crystal & space group & system & theory & remark & result \\
\hline
CuCaBN & P4/nmm, no. 129 & - & rev-vdW-DF2 & - & average DOS within approximately ±0.4 eV of the Fermi level 0.260 states/eV per atom \\
AlAu2Sr2 & Fdd2, no. 43 & Al_Au⁰ center, 30-atom supercell & HSE12s & - & average DOS within approximately ±0.4 eV of the Fermi level 0.491 states/eV per atom \\
Pd4ScLa2Sb3 & C222, no. 21 & - & r2SCAN+SOC & - & average DOS within approximately ±0.4 eV of the Fermi level 0.490 states/eV per atom \\
Mn7VB8 & Cc & far pair & HSE & - & average DOS within approximately ±0.4 eV of the Fermi level 0.279 states/eV per atom; spin polarization ratio near the Fermi energy -5.22 %; net spin magnetic moment per cell 37.07 μ_B; highest spin moment of any atom 3.007 μ_B \\
MoTa3 & P-1, no. 2 & - & AM05 & - & average DOS within approximately ±0.4 eV of the Fermi level 1.035 states/eV per atom \\
Al4CuRu3 & P4/mmm, no. 123 & - & SCAN+rVV10 & - & average DOS within approximately ±0.4 eV of the Fermi level 0.382 states/eV per atom \\
FeRuCaSi2 & I-4m2, no. 119 & Ni_Fe center, 1 out of 5 & r2SCAN+rVV10 & - & average DOS within approximately ±0.4 eV of the Fermi level 0.454 states/eV per atom; spin polarization ratio near the Fermi energy -20.56 %; net spin magnetic moment per cell 8.384 μ_B; highest spin moment of any atom 2.322 μ_B \\
rock-salt CrN & Fm-3m & Hf substituting for Cr, 12.5% Hf & LDA & not the ground state; doubtful & average DOS within approximately ±0.4 eV of the Fermi level 0.791 states/eV per atom; spin polarization ratio near the Fermi energy 46.15 %; net spin magnetic moment per cell 11.49 μ_B; highest spin moment of any atom 1.891 μ_B \\